Computed values

compound  symmetry  method  hole mass (along c) [m_e]  hole mass (along b) [m_e]
K2Pt(CN)4I2  P21/c  r2SCAN  0.82  3.1